Simulation summary

* PbZnSSe [R3m], at 0.5 GPa: rev-vdW-DF2 electron effective mass 0.61 m₀
* K2NaSbO4 [I-4]: GGA-PBEsol electron effective mass 0.48 m₀
* AsS [C2/c], under 3 GPa: rMS-RPBEl (remark: doubtful) electron effective mass 0.68 m₀
* K2Li2HfS4 [C2/m], +1.12% shear deformation between [010] and [001]: r2SCAN+rVV10+SOC (remark: doubtful) electron effective mass 0.55 m₀
* C2H12Ga2N2 [P2_1/c], under 2 GPa: rVV10 (remark: doubtful) electron effective mass 1.54 m₀
* 2H-GaAs, +5.4% shear deformation between [0001] and [1-100]: v2-sregTM electron effective mass 0.05 m₀; vs measured: GaAs (phase not stated): electron mass = 0.07 m_e (5e+15 carriers per cm³, 110 to 310 K, thermal EMF)
* K2TeCl4I2 [I4/m]: GGA-PBEsol electron effective mass 0.60 m₀
* C12H9NOS2 [P2_1/c]: DFT-LDA (remark: doubtful: the result may have an error that comes from the set-up or the analysis) electron effective mass 5.82 m₀
* In2AlN3 [P3m1], under uniaxial strain of +0.5% in the [0001] direction: LAK electron effective mass 0.13 m₀
* HfO2 [Pbca]: r²SCAN electron effective mass 0.93 m₀
* C16H11IS [P1]: rVV10 (remark: doubtful) electron effective mass 3.17 m₀
* BaSr2Mg3O6 [C2], +4.5% shear deformation between [100] and [010]: GGA-PBEsol electron effective mass 0.39 m₀